Task: estimate the DFT (PBEsol) result for W2MoO9 [Cmmm] (-0.75% biaxial strain in the (001) plane).
Answer: cell volume per atom 14.8 Å^3/atom

Q: What does MACE-MPA-0 (machine-learned potential) give for MoTiV2O8 [Cm]?
A: The cell volume per atom is 12.7 Å^3/atom.

Q: What does DFT (PBE) give for a two-dimensional (2D) nanosheet of CuInSe₂?
A: The IP is 5.24 eV.

Q: What does r2SCAN meta-GGA give for Cu₂AgSn [Fm3̄m, cubic] (+2.25% biaxial strain in the (001) plane)?
A: The cell volume per atom is 15.7 Å^3/atom.

Task: estimate the HSE06@PBE result for K₂TaAsO₆ [Fm3̄m, cubic].
Answer: calculated lowest direct bandgap 3.485 eV

Q: What does DFT (PBE) give for Mg4SnN4 [P-43m] (remark: without LO-TO splitting)?
A: The highest Γ-point phonon frequency is 592 1/cm.

Q: What does PET-OMat-S+D3(BJ) (machine-learned potential) give for ordered Ge₁.₅Si₁.₅N₄ [R3, rhombohedral]?
A: The cell volume per atom is 10.5 Å^3/atom.

Task: estimate the DFT (PBEsol) result for GeO₂ [Pa3̄, cubic] (on the lattice of RuO2).
Answer: G_Hill 119.6 GPa, Young's modulus E in the Hill approximation 294.4 GPa, C11 337.6 GPa, C12 104.4 GPa and C44 121.6 GPa
Experimentally, unstrained GeO2 (amorphous) has a Young's modulus of 43 GPa. Experimentally, unstrained GeO2 (amorphous, vitreous) has a shear modulus of 18.1 GPa (298 K).

Task: estimate the revPBE result for B2 CoAl.
Answer: DOS within ~0.2 eV of E_F 0.402 states/eV per atom

Task: estimate the DFT (PBEsol) result for CaCdC2O6 [R-3] (+1% biaxial strain in the (10-10) plane).
Answer: c-axis lattice parameter 16.65 Å, mass density 3.785 g/cm³, avg. NN distance r_NN 1.501 Å, shortest Ca nearest-neighbour distance 2.347 Å, longest Ca bond length in the first coordination shell 2.359 Å and (101̄0) out-of-plane strain -0.976 %

Q: What does r2SCAN meta-GGA give for zinc-blende Si₀.₅Ge₀.₅ [F4̄3m, cubic]?
A: The cell volume per atom is 21.5 Å^3/atom.

Q: What does PBE+U give for PtNiV2O6 [Pbam]?
A: The ΔE_f is -1.84 eV atom⁻¹.

Task: estimate the r2SCAN meta-GGA result for Hf₅Ga₃ [P6₃/mcm, hexagonal] (+1.2% biaxial strain in the (0001) plane).
Answer: (0001) out-of-plane strain -0.697 %

Task: estimate the CHGNet 0.3.0 (machine-learned potential) result for Li2TiMoO6 [P4/mmm] (remark: without LO-TO splitting).
Answer: highest Γ-point phonon frequency 760 1/cm

Q: What does DFT (PBE) give for Sc₄Ga₃BN₈ [Pm, monoclinic]?
A: The hole conductivity effective mass (directional harmonic mean) is 1.269 mₑ.

Q: What does r2SCAN meta-GGA give for Sr2BiTaO6 [P4/mmm]?
A: The a-axis length is 4.243 Å, the c-axis lattice parameter is 8.495 Å, the mass density is 7.179 g/cm³ and the avg. NN distance r_NN is 2.230 Å.